Calculated properties

r²SCAN predicts that Ba2ZnV2O8 in P2_1/c, no. 14 has an electrons per atom (filled shells, Ba 5p) of 5.9, a band centre from the valence band top (filled shells, Ba 5p) of -9.81 eV, an electrons per atom (filled shells, Zn 3d) of 9.9, a band centre from the valence band top (filled shells, Zn 3d) of -4.19 eV, an electrons per atom (filled shells, V 3d) of 3.0 and a band centre from the valence band top (filled shells, V 3d) of -2.60 eV. r²SCAN gives Sr4N2F5 in Immm, no. 71 a formation energy of -3.0 eV per atom. r²SCAN gives Ru2P in Pnma an absorption of a small sphere in water (400 to 700 nm) of 12 μm²/μm³ and an absorption of a small sphere in water (700 to 1350 nm) of 3.5 μm²/μm³. r2SCAN+rVV10 predicts that the 119Sn Mössbauer spectrum of NaInSnBr4 in P21/m has an isomer shift against CaSnO3 or SnO2 (Sn) of 3.79 mm/s, a quadrupole splitting (Sn) of 0.99 mm/s, a field gradient Vzz (Sn) of -11.9 ×10²¹ V/m² and a field gradient's asymmetry (Sn) of 0.19.